Within B3LYP-D4/C-PCM with no outer waters, [As(C4H2O6)(OH)3]²⁻(aq) (octahedral, singlet, ligand bound by 2 alcohol O and 1 carboxyl O; ligand, in any protonation state: L-tartrate) is found to have a shortest bond length from As to the ligand's alcohol O of 1.866 Å, a longest bond length from As to the ligand's alcohol O of 1.873 Å, a bond length from As to the ligand's carboxyl O of 2.110 Å, a shortest bond length from As to hydroxide of 1.796 Å and a longest bond length from As to hydroxide of 1.809 Å.